ZnSe (zinc selenide), complex formed by a Se vacancy and H in an interstitial position, charge state -1 | r²SCAN (remark: such values missed their lab check, which had only other elements) | mean initial-state Se 3d binding energy shift of 4 atoms at 4.5 Å from the defect centre, relative to the pristine crystal -0.52 eV